DFT results

| crystal | symmetry | system | functional | remark | result | observed |
|---|---|---|---|---|---|---|
| tetragonal ScZrCoZn | P4mm, #99 | - | PBEsol | - | longitudinal speed of sound in a polycrystal 5.069 km/s; transverse speed of sound in a polycrystal 2.562 km/s; elastic Debye temperature 335.7 K | - |
| monoclinic VSb$_4$ | C2/c, #15 | - | PBEsol | - | mean distance from the Sb site to its 4 nearest neighbours 2.794 Å | - |
| orthorhombic HfWSi | Pnma, #62 | - | rVV10 | - | density of states within about 0.4 eV of the Fermi level 0.405 states/eV per atom | - |
| tetragonal LaZnGa | P4/nmm, #129 | - | r2SCAN | - | phonon-limited resistivity at 300 K 38 μΩ cm | - |
| Lu3RhNi2 | P4/mmm | - | HSE12s | without LO-TO splitting | top optical phonon 146 cm-1 | - |
| monoclinic ZrIr$_2$SSe$_5$ | Cm, #8 | P = 3 GPa | r2SCAN+rVV10 | - | volume 20 Å³/atom | - |
| tetragonal MnOsAl | P4/nmm, #129 | uniaxial ε_[100] = +2%, ε$_⊥$ = 0 | r2SCAN | - | lowest optical phonon at the zone centre (negative if imaginary) 125.8 cm⁻¹ | - |
| monoclinic Cu$_5$Ag | P2/m, #10 | - | HSE06 | - | volume 13 Å³/atom | - |
| monoclinic ScAg$_3$As$_2$O$_8$ | C2/m, #12 | ε_[010] = +2%, uniaxial | MACE-MPA-0 (machine-learned potential) | - | volume 14 Å³/atom | - |
| cubic Mg$_2$Ta$_2$O$_7$ | Fd$\bar{3}$m, #227 | - | PBEsol | without LO-TO splitting | top optical phonon 940 cm-1 | - |
| orthorhombic V$_3$Ru | Immm, #71 | - | HSE06 | - | density of states within about 0.2 eV of the Fermi level 0.467 states/eV per atom; mean Fermi velocity 5.261 10⁵ m/s | - |
| monoclinic CaMg$_3$SnN$_4$ | Cm, #8 | - | r2SCAN | - | volume 14 Å³/atom | - |
| monoclinic In$_4$As$_2$NP | Cm, #8 | ε_[001] = +3%, uniaxial | r2SCAN | - | lattice constant a 15.09 Å; lattice constant b 4.042 Å; lattice constant c 7.278 Å; density 5.560 g/cm³; mean distance to the nearest neighbour 2.402 Å; shortest distance from As to its first shell of neighbours 2.566 Å | - |
| monoclinic Ti$_{10}$CdIn | C2/m, #12 | ε_[100] = -2%, uniaxial | PET-OMAD-S (machine-learned potential) | doubtful: it relaxed to a cell whose proportions differ from the given one's by over 8% | energy relative to the unstrained cell 0.605 meV/atom; uniaxial stress, positive in tension -0.576 GPa | - |
| SiO2 | Cc | +0.8% biaxial strain in the (010) plane | LDA | - | computed band gap 6.4 eV | unstrained SiO2 (phase not stated): band gap 9.0 eV (300 K) |
| hexagonal CuInSn | P6$_3$mc, #186 | cell parameters taken from AuInSn | r2SCAN+rVV10 | - | computed band gap 0.0 eV | - |